Task: estimate the r2SCAN on r2SCAN+rVV10 geometries result for a surface Al atom (bonded to 8 Al, and to Co of the adsorbate; 0.2 Å above the adsorbate-free surface's top heavy atom) beside the adsorbed product of the step CoCp2 → Co(C5H5)* + C5H5* on pristine Al(111) (adsorbate coverage of 0.91 per nm²) (remark: the product may have lower forms).
Answer: initial-state Bader charge of Al (no core hole) 0.54 e and QTAIM charge of Al in the presence of the core hole, including the hole's charge -0.83 e

Task: estimate the r2SCAN on r2SCAN+rVV10 geometries result for a Cl atom (in Cl4W; bonded to W, and to Co of the surface; one of 3 alike) of the adsorbed product of the step WCl5 → WCl4* + Cl* on pristine Co(0001) (adsorbate coverage of 1.19 per nm²) (remark: the program warned about the relaxation's electronic state; the product may have lower forms).
Answer: initial-state Bader charge of Cl (no core hole) -0.55 e, QTAIM charge of Cl in the presence of the core hole, including the hole's charge -0.02 e, Bader electron gain ΔN of the adsorbate in response to core ionization (overestimates the transferred charge) 0.72 and peak-to-peak variation of the initial-state chlorine 2p3/2 shift among like atoms 0.27 eV

Task: estimate the HISS result for Sr on Hf's site next to interstitial Li in monoclinic HfO2 [P21/c] (net spin 1 μB at charge 0 and 0 μB at charge -1, in a metastable form at charge -1) (remark: one charge is never the lowest (negative U); such values missed their lab check).
Answer: relaxation energy in charge state 0, from the equilibrium geometry of charge state -1 1.47 eV, Huang-Rhys parameter for charge state 0, from the relaxed geometry of charge state -1 53, effective phonon energy at charge 0, 0/-1 configuration coordinate 24 meV, relaxation energy in charge state -1, from the equilibrium geometry of charge state 0 1.80 eV, Huang-Rhys parameter for charge state -1, from the relaxed geometry of charge state 0 63 and effective phonon energy at charge -1, 0/-1 configuration coordinate 25 meV

Task: estimate the DFT (r2SCAN) result for an O atom (bonded to 3 In and 1 Ga; 2.86 Å from the defect) at an O vacancy holding two H (charge 0; as two H on metals; the missing O was bonded to 2 In and 1 Ga; nearest metals Ga at 1.7 Å, In at 2.2 Å, In at 2.2 Å, In at 3.6 Å and Ga at 3.7 Å) in a-In-Ga-O (cation ratio In:Ga = 1:1) (remark: such values missed their lab check; a learned potential made the glass).
Answer: electric quadrupole coupling constant C_Q of the O-17 nucleus 1.55 MHz and quadrupole asymmetry parameter η 0.52

Q: What does hybrid DFT (HSE06) give for P42/nmc HfO2 containing 6.25 cation% Al, 6.25 cation% Gd and compensating vacancies on 3.12% of O sites (fully relaxed Hf28Al2Gd2O62 supercell, one special quasi-random structure) (remark: the same calculation in r2SCAN+rVV10 missed its lab check; the tetragonal cell is distorted, and is tetragonal only on average)?
A: The average low-frequency dielectric constant at constant strain is 25.4, the lowest principal low-frequency permittivity at constant strain, electronic plus ionic is 21.9, the ε2^S (static, ε1^S ≤ ε2^S ≤ ε3^S, principal values) is 24.0 and the greatest principal value of the static relative permittivity tensor at zero strain change is 30.1.

Q: What does LAK on r2SCAN geometries give for an O atom (bonded to 1 In and 2 Ga; 2.80 Å from the defect) at interstitial H (charge -1; as H on metal; nearest metals In at 1.8 Å, In at 3.0 Å, Ga at 3.1 Å, Ga at 3.2 Å and Ga at 3.2 Å) in amorphous In-Ga-Zn oxide (In:Ga:Zn = 1:4:1) (remark: such values missed their lab check; a learned potential made the glass; usually not the lowest form at this charge; includes a lasting rearrangement of the glass)?
A: The electric quadrupole coupling constant C_Q of the O-17 nucleus is 5.41 MHz.

Q: What does PBE0-D3(BJ)/SMD//B3LYP-D4 give for Si-H bond cleavage in SiH(SiH3)F-H (Si cluster model) by aqueous HF (microsolvated by 3 extra waters, 1 mol/L etchant, associative route) (remark: this method missed its lab check)?
A: The G_rel of the reactant complex (RC) at 25 °C, with the infinitely separated reactants set to zero is 27.4 kJ mol⁻¹, the G_rel of the intermediate (adduct, 25 °C, separated reactants as reference) is 32.5 kJ mol⁻¹, the G(TS2) − G(separated reactants) for the Si–H bond-breaking and H-transfer step at 25 °C is 51.4 kJ mol⁻¹ and the ΔG of the product complex vs. separated reactants (25 °C) is -51.5 kJ mol⁻¹.

Q: What does HSE06 on r2SCAN geometries give for an O atom (bonded to 2 Ga and 2 Zn; 3.47 Å from the defect) at an O vacancy holding one H (charge +1; as H on metal; the missing O was bonded to 1 Ga and 3 Zn; nearest metals Zn at 1.8 Å, Zn at 1.8 Å, Zn at 2.7 Å, Zn at 2.9 Å and Ga at 2.9 Å) in amorphous In-Ga-Zn oxide (In:Ga:Zn = 1:3:6) (remark: such values missed their lab check; a learned potential made the glass; includes a lasting rearrangement of the glass)?
A: The electric quadrupole coupling constant C_Q of the O-17 nucleus is 1.25 MHz.

Task: estimate the r2SCAN molecular dynamics result for the recoil ejection of TiO from the surface of initially bare TiN(100), with N replaced by 2 O at 11.2 per nm² (outward normal recoil on the TiO moiety as a whole, bridging ligands shared with neighbours included, surface coordination 4 Ti-O/2 O-Ti, Ti 0.44 Å down from the highest atom, 0.71 nm² surface cell, 0 K, 11.08 eV, one trajectory).
Answer: ΔE_pot(t = 9.19 fs) 1.26 eV, ΔE_pot(t = 19.46 fs) 2.78 eV, ΔE_pot(t = 30.88 fs) 4.49 eV, ΔE_pot(t = 44.63 fs) 6.16 eV, ΔE_pot(t = 61.09 fs) 7.60 eV and ΔE_pot(t = 83.55 fs) 8.08 eV

Task: estimate the PBEsol on r2SCAN geometries result for Si on W's site in amorphous W36Si14N50 (mean over sites) (remark: not checked against measurements; a learned potential made the glass; some hops don't start from their lowest state; some hops end in hardly any well; sites were chosen for an easy hop of the host's atom).
Answer: activation energy of the vacancy hop relative to that of W itself (difference in barriers minus vacancy binding) -0.63 eV

Q: What does LC-ωPBE-D3(BJ)/SMD//B3LYP-D4 give for H3O⁺-assisted Ga–P bond oxidation by H2O2 in aqueous solution for the Ga(OH)2(H2O)-PH2 cluster model of GaP (3 extra explicit H2O, preassociated etchant at 1 mol/L, multistep oxidation) (remark: this method missed its lab check; includes the metal's uptake of water; the metal may hold too few waters)?
A: The Gibbs free energy of TS1 relative to the separated reactants (3 H transfers) at 25 °C is 13.3 kJ mol⁻¹, the ΔG_rel of the first intermediate vs. separated reactants, bond still intact, metal without any new group except water, 25 °C is -27.5 kJ mol⁻¹, the G(TS2) − G(separated reactants) at 25 °C (TS2: Ga–O formation + 2 H transfers) is 12.0 kJ mol⁻¹, the ΔG of the second intermediate vs. separated reactants (bond intact, new ligand other than H2O on the metal, 25 °C) is -22.3 kJ mol⁻¹ and the G_rel(TS3) referenced to separated reactants, P-O bond making, Ga-P and O-O bond breaking plus H transfer, 25 °C is 83.7 kJ mol⁻¹.

Task: estimate the PBEsol (partly with r2SCAN force constants) + T-matrix result for antimony substituting for aluminum (Sb_{Al}) in B3 aluminium phosphide (q = +2) (remark: not checked against measurements; the defect's scattering is probably a little low; a charged defect's resonance can depend on the cell's size).
Answer: lowest resonance frequency in phonon scattering from the phase shifts, including broad resonances 2.6 THz